- Si: silicon with 2 O and 1 S added, and 1 Si removed, in charge state +2, structure bd18d5: r2SCAN energy relative to the initial configuration -0.74 eV
- CaNi3Cu2 [P6/mmm, hexagonal]: r2SCAN (remark: the magnetic order is undecided) maximum atomic magnetic moment μ_max 0.23 μB, spontaneous magnetization 0.08 T, abs(P(E_F)) 43 %, energy advantage of parallel spin alignment over the best alternative arrangement 0.0 meV per magnetic atom
- LaTi3SnSb3 [P3m1, trigonal]: r2SCAN calculated band gap 0.0 eV
- wurtzite ZnO [P63mc]: r2SCAN, with faces that a learned potential relaxed and DFT didn't formation energy of a 5 nm nanoparticle from MLIP-relaxed slabs (no DFT relaxation) -1.490 eV per atom